Calculated properties

[r2SCAN molecular dynamics] low-quartz SiO2(0001) with 2.8 HCl per nm² in addition to 9.7 geminal silanols per nm², one impact of a neutral 25 eV Ar atom, incident along the normal, on a line that passes 1.88 Å from Cl 2.1 Å above the top and 0.48 Å from H 0.6 Å above the top, slab at 0 K, depths below the host's highest atom, negative above it (remark: one trajectory, not a mean): r(projectile–nearest atom) at t = 39 fs = 1.78 Å, r(projectile–nearest atom) at t = 41.3 fs = 1.74 Å, r(projectile–nearest atom) at t = 87.5 fs = 2.27 Å, r(projectile–nearest atom) at t = 157.7 fs = 2.32 Å, r(projectile–nearest atom) at t = 232.4 fs = 2.79 Å, r(projectile–nearest atom) at t = 324.6 fs = 3.51 Å
[r2SCAN+rVV10] clean Cu(100), band of the rock of CH3 bonded to N (the highest in wavenumber of 4 such; one mode per cell) at the reacting site after the step SiMe3(NMe2) → SiMe3* + NMe2*, lateral cell size 1.0 nm² (remark: not checked against measurements; the product may have lower forms): IR intensity per cell with the field normal to the surface = 1.9 km/mol
[r2SCAN on r2SCAN+rVV10 geometries] ZrO2(-111) (monoclinic, hydroxylated, bridging OH at 4.5 nm⁻²), surface Zr atom (bonded to 6 O, and to C of the adsorbate; 1.6 Å below the adsorbate-free surface's top heavy atom) beside intact adsorbed hexafluorobutadiene, adsorbate coverage of 0.75 per nm²: Bader charge on Zr in the ground state = 2.58 e, QTAIM charge of Zr in the presence of the core hole, including the hole's charge = 2.61 e
[r2SCAN+rVV10] amorphous AlN network, reaction Al-N + H2S → Al-SH + H-N of one molecule with one Al-N bond, at one 1.81 Å bond picked for a low transition state and for a low product, with the attacked Al bonded to 4 N, and the leaving N to 4 Al at angles of 86°, 109° and 126° to the bond (remark: barely checked against measurements; a learned potential made the glass; other bonds change too; probably about 0.2 eV too low, to judge by coupled cluster on molecules; the search is unsure in glasses with a metal; the attacked bond doesn't fully break): energy of the activated complex relative to the free gas and the bare glass = 1.87 eV, transition-state energy above the molecule's lowest state beside the bond = 0.59 eV
[HISS] monoclinic HfO2 (P21/c), vacancy of O next to interstitial H, on the O site with 3 Hf neighbours at a mean 2.08 Å, net spin 0 μB at charge +3 and 1 μB at charge +2 (remark: one charge is never the lowest (negative U); the pair isn't bound at some charges; the host also self-traps holes; such values missed their lab check): emission bandwidth at 0 K for hole capture by a center of charge +2 = 0.53 eV
[r2SCAN+rVV10 on r2SCAN geometries] bare buckled-dimer Ge(100)-p(2×2) + O (1.6 nm⁻²), recoil ejection of GeO from the surface, whole-group outward normal kick of GeO (shared ligands counted), surface bonds 3 Ge-Ge + 1 Ge-O + 1 O-Ge, Ge depth 0.82 Å below the highest atom, 1.28 nm² cell at 0 K (remark: the same calculation in r2SCAN missed its lab check on differences between elements' cohesive energies): energy cost of removing a neutral GeO group with both fragment and surface held rigid = 5.59 eV
[r2SCAN] amorphous In-Ga oxide (In:Ga = 1:5), O atom (bonded to 1 In and 2 Ga; 3.25 Å from the defect) at an O vacancy (charge 0; the missing O was bonded to 3 Ga; nearest metals Ga at 1.5 Å, Ga at 1.8 Å, Ga at 2.4 Å, Ga at 2.9 Å and In at 3.6 Å) (remark: not checked against measurements; a learned potential made the glass; with the core hole its sign may differ): initial-state O 1s core-level binding energy shift relative to the O average in the defect-free film = -0.19 eV, O 1s binding energy shift without final-state effects, relative to the same atom in the absence of the defect = -0.33 eV
[HSE06//r2SCAN+rVV10] I adsorbed on clean Si(111)-2×2 (adatom and rest-atom structure), 2.6 atoms/nm², reaction HI(g) → I(surface) + 1/2 H2(g), lateral cell area of 1.53 nm² (remark: r2SCAN+rVV10 missed its lab check on metals; a rebuilt layer, which a real surface needn't reach): coverage-averaged reaction energy, 0 → this coverage = -1.86 eV
[PBEsol + Kubo-Greenwood] intermetallic Al3Y (#194), chemical (antisite) disorder, direction-averaged, atomic motion neglected, long-range order 0.75, ordered limit 1, random limit 0 (remark: not checked against measurements; the lattice partly rebuilt itself on relaxing): residual electrical resistivity = 102 uOhm cm
[ωB97M-V/SMD//B3LYP-D4] first intermediate in the aqueous cleavage of the Si-O bond of SiF3-OZr(OH)3 (a cluster model of a silicate of Zr) by HF with H3O⁺, 3 further explicit waters, etchant at 1 mol/L, its parts already together, associative path; at this point: adduct: Wiberg bond index of the Si–O bond to the leaving group = 0.73, net atomic charge of the silicon centre from intrinsic atomic orbitals = 2.03 e, IAO charge on the leaving O = -0.90 e
[optB88-vdW//rev-vdW-DF2] the reaction SiF4* → SiF3* + F* on Si-terminated tetragonal WSi2(112) precovered with 14.5 Si per nm², 1.24 nm² cell (remark: the same calculation in rev-vdW-DF2 missed its lab check on clean surfaces' barriers; an adsorbed state may be short-lived; the barrier may be far too high, as the path may not begin at the reactant's lowest pose; the search may have missed a lower arrangement of the layer; DFT didn't follow the whole path): transition-state energy relative to the adsorbed reactant = 0.68 eV
[DD-PBE0 on HSE06 geometries] α-Al2O3, Hf(Al)-Vac(O), charge 0, spin 1/2, about C1 symmetry, nucleus: Al with 5 O at 1.85 to 2.00 Å, 3.15 Å from the atom with the most spin (remark: the isotropic part lacks core polarization): isotropic ²⁷Al HFCC = -51.3 MHz, ²⁷Al anisotropic hyperfine constant b (A∥ = a + 2b) = -2.41 MHz